First-principles data

According to HSE06, Hg2Zn3S5 (space group R3m) has a volume of 22 Å³/atom.